Calculated properties

[DFT-PBEsol] In3AsSb2 in I-4m2, +0.75% biaxial strain in the (100) plane: strain-induced change in total energy = 0.939 meV/atom, mean biaxial stress (tension positive) = 0.641 GPa
[DFT-PBEsol] NbTaAsP in Imm2, #44, +0.5% equibiaxial strain in (100): strain-induced change in total energy = 0.785 meV/atom, mean biaxial stress (tension positive) = 1.555 GPa
[DFT-PBEsol] Cd₆S₅Te in P3m1, #156, -1.5% equibiaxial strain in (0001): strain-induced change in total energy = 3.953 meV/atom, mean biaxial stress (tension positive) = -1.438 GPa
[PW91] CdHgSTe in P3m1, +1% biaxial strain in the (0001) plane: strain-induced change in total energy = 1.540 meV/atom, mean biaxial stress (tension positive) = 0.722 GPa
[PET-OMat-S (machine-learned potential)] Hf2Zr3NbN6 in P3m1, +1.2% shear strain between [1-100] and [0001]: strain-induced change in total energy = 0.579 meV/atom, tangential stress = 1.330 GPa
[MACE-MPA-0 (machine-learned potential)] MoW in Ama2, #40, +1.6% equibiaxial strain in (010): strain-induced change in total energy = 6.573 meV/atom, mean biaxial stress (tension positive) = 4.081 GPa
[PW91] NbGaSr₂O₆ in P4/mmm, #123, sheared by +1.2% between the [100] and [001] axes: strain-induced change in total energy = 0.493 meV/atom, tangential stress = 1.004 GPa
[PBEsol+U] tetragonal lead(II) titanate in P4mm, #99, under biaxial strain of +2.4% in the (001) plane, other dimensions fixed: strain-induced change in total energy = 15.00 meV/atom, mean biaxial stress (tension positive) = 7.588 GPa
[MACE-MPA-0 (machine-learned potential)] Hg₆Si₂O₇ in C2/m, #12, -2% equibiaxial strain in (010): strain-induced change in total energy = 7.111 meV/atom, mean biaxial stress (tension positive) = -3.108 GPa
[MACE-MPA-0 (machine-learned potential)] ZrHf₅N₆ in P6̄m2, #187, -1.2% equibiaxial strain in (112̄0): strain-induced change in total energy = 6.001 meV/atom, mean biaxial stress (tension positive) = -6.962 GPa
[MACE-MPA-0 (machine-learned potential)] AlSc₃N₄ in C2/m, #12, sheared by +6.75% between the [100] and [010] axes: strain-induced change in total energy = 19.24 meV/atom, tangential stress = 8.534 GPa
[CHGNet 0.3.0 (machine-learned potential)] Ga₂ScYO₆ in P3̄m1, #164, +1.5% equibiaxial strain in (101̄0): strain-induced change in total energy = 3.797 meV/atom, mean biaxial stress (tension positive) = 3.281 GPa